First-principles data

1. monoclinic hafnium oxide, strontium-tantalum pair (SrHf–TaHf), charge -2, spin 1/2, about C1 symmetry, nucleus: Hf with 7 O at 2.07 to 2.26 Å, 3.41 Å from the atom with the most spin: r2SCAN on HSE06 geometries (remark: hardly checked against measurements for such a metal; the isotropic part lacks core polarization) isotropic ¹⁷⁷Hf hyperfine coupling a 7.50 MHz, axial ¹⁷⁷Hf hyperfine coupling b (A∥ = a + 2b) 0.39 MHz